First-principles data

According to HSEsol, a slab cut parallel to the (101) plane of RhSn2 intermetallic (approximately 11 Å thick) has a calculated band gap of 0.00 eV.